Computed values

At the RPBE//rev-vdW-DF2 level, the reaction Ni(CH2CHCH2)(Cp)* → Ni(CH2CHCH)(Cp)* + H* on Ni-terminated δ-Ni2Si(100) (axes b < a < c) precovered with 2.9 N(CH3)2 per nm² (A = 1.05 nm²) (remark: the surface itself rearranges; the layer rearranges into a higher form than its reference, and a lower one may exist) shows an apparent activation barrier, referenced to the gas-phase reactant of 2.23 eV.
At the rev-vdW-DF2 level, the reaction C6H6* → cyclo[CCHCHCHCHCH]* + H* on Si-terminated tetragonal WSi2(112) precovered with 14.5 Si per nm² (A = 1.24 nm²) (remark: this method missed its lab check on clean surfaces' barriers; the search may have missed a lower arrangement of the layer) shows an apparent activation barrier, referenced to the gas-phase reactant of 0.12 eV and a coverage-induced shift of the transition-state energy from its clean-surface value, both relative to the gas phase of -0.25 eV.
According to rev-vdW-DF2, the reaction N2H4* → 2 NH2* on Rh(111) precovered with 1.9 (MeCp) per nm² (1.57 nm² cell) (remark: this method missed its lab check on clean surfaces' barriers; any barrier to entering the layer is left out) has an apparent activation barrier, referenced to the gas-phase reactant of -0.77 eV.
At the RPBE//rev-vdW-DF2 level, dissociation of adsorbed cyclo[C(CH3)(SiCl3)CHCHCHCH] into adsorbed MeCp and adsorbed SiCl3 on Si-terminated ZrSi2(021), with axes c < a < b (remark: further bonds break past the saddle) shows an apparent activation barrier, referenced to the gas-phase reactant of 1.53 eV.
At the r2SCAN+rVV10//rev-vdW-DF2 level, the reaction SiH3CH3* → CH3* + SiH3* on Ru/Si-terminated CsCl-type RuSi(110) precovered with 13.4 O per nm² (A = 0.97 nm²) (remark: the same calculation in rev-vdW-DF2 missed its lab check on clean surfaces' barriers; the layer has a lower arrangement that the search missed; the surface itself rearranges; counts from the reactant's rearranged layer; the top may be too high, as its layer is in a higher form than the reactant's; may include a further rebuilding of the surface) shows an apparent activation barrier, referenced to the gas-phase reactant of 3.57 eV.
According to RPBE//rev-vdW-DF2, the dissociation of adsorbed HCHO into adsorbed CH2 and O on Mo(110) at an EtCp precoverage of 2.3 nm⁻² (A = 1.75 nm²) (remark: any barrier to entering the layer is left out) has an apparent activation barrier, referenced to the gas-phase reactant of -0.71 eV.
At the rev-vdW-DF2 level, the reaction AlCpCl2* → AlCpCl* + Cl* on Al-terminated NiAl(100) (remark: this method missed its lab check) shows an apparent activation barrier, referenced to the gas-phase reactant of -2.92 eV.
At the optB88-vdW//rev-vdW-DF2 level, the reaction Al(N(CH3)2)3* → Al(N(CH3)2)2* + N(CH3)2* on Al-terminated θ-CuAl2(001) precovered with 21.9 Cu per nm² (A = 1.83 nm²) (remark: the same calculation in rev-vdW-DF2 missed its lab check on clean surfaces' barriers; the layer has a lower arrangement that the search missed; the surface itself rearranges; the layer rearranges into a lower form than its reference; the layer is metastable) shows an apparent activation barrier, referenced to the gas-phase reactant of -2.29 eV and a coverage-induced shift of the transition-state energy from its clean-surface value, both relative to the gas phase of -0.34 eV.
At the r2SCAN+rVV10//rev-vdW-DF2 level, SiH3CH3* → CH3* + SiH3* on C54-TiSi2(111) (Si-terminated) with 4.4 CH3CH(CH3)O/nm² preadsorbed (A = 1.36 nm²) (remark: the same calculation in rev-vdW-DF2 missed its lab check on clean surfaces' barriers; the layer has a lower arrangement that the search missed; the surface itself rearranges; counts from the reactant's rearranged layer; the top may be too high, as its layer is in a higher form than the reactant's; the search may have missed a lower arrangement of the layer) shows an apparent activation barrier, referenced to the gas-phase reactant of 1.82 eV.
According to rev-vdW-DF2, the reaction Ru(hfac)2(CO)2* → Ru(CF3C(O)CC(CF3)O)(hfac)(CO)2* + H* on Ru(0001) precovered with 5.0 H per nm² (1.59 nm² cell, hfac: hexafluoroacetylacetonate) (remark: this method missed its lab check on clean surfaces' barriers; the search may have missed a lower arrangement of the layer; any barrier to entering the layer is left out) has an apparent activation barrier, referenced to the gas-phase reactant of -2.21 eV.
According to RPBE//rev-vdW-DF2, the reaction Hf(N(CH3)2)3(Cp)* → Hf(N(CH3)2)3* + (Cp)* on Si-terminated HfSi(210) (axes b < c < a) (remark: DFT didn't follow the whole path) has an apparent activation barrier, referenced to the gas-phase reactant of 1.16 eV.
According to rev-vdW-DF2, Ru(CO)4* → Ru(CO)3* + CO* on Al-terminated RuAl(100) with 7.4 CO nm⁻² preadsorbed (A = 1.07 nm²) (remark: this method missed its lab check on clean surfaces' barriers) has an apparent activation barrier, referenced to the gas-phase reactant of -2.29 eV and a coverage-induced shift of the transition-state energy from its clean-surface value, both relative to the gas phase of 0.76 eV.
According to optB88-vdW//rev-vdW-DF2, MoF6(ads) → MoF5(ads) + F(ads) on Mo3Si(110) (Si termination, H precoverage 14.8 nm⁻²) (A = 1.35 nm²) (remark: the same calculation in rev-vdW-DF2 missed its lab check on clean surfaces' barriers; any barrier to entering the layer is left out) has an apparent activation barrier, referenced to the gas-phase reactant of -1.72 eV.
At the RPBE//rev-vdW-DF2 level, the reaction NiCp(NO)* → Ni(cyclo[CCHCHCHCH])(NO)* + H* on Ni/Si-terminated NiSi(111) precovered with 5.2 Cl per nm² (A = 1.16 nm²) (remark: the barrier may be too high, as the path starts above the reactants' lowest state; the layer rearranges into a higher form than its reference, and a lower one may exist; the search may have missed a lower arrangement of the layer) shows an apparent activation barrier, referenced to the gas-phase reactant of 2.78 eV and a coverage-induced shift of the transition-state energy from its clean-surface value, both relative to the gas phase of 2.18 eV.
At the r2SCAN+rVV10//rev-vdW-DF2 level, HCOOH* → COOH* + H* on Ir(211) at a MeCp precoverage of 1.6 nm⁻² (A = 1.82 nm²) (remark: the same calculation in rev-vdW-DF2 missed its lab check on clean surfaces' barriers; any barrier to entering the layer is left out) shows an apparent activation barrier, referenced to the gas-phase reactant of -1.22 eV.
At the rev-vdW-DF2 level, the reaction Co(CO)3(NO)* → Co(CO)2(NO)* + CO* on Al/Co-terminated CoAl(110) precovered with 2.2 CH3CH(CH2)CH3 per nm² (0.91 nm² cell) (remark: this method missed its lab check on clean surfaces' barriers; any barrier to entering the layer is left out; the saddle is mainly another motion than the bond's breaking) shows an apparent activation barrier, referenced to the gas-phase reactant of -2.89 eV.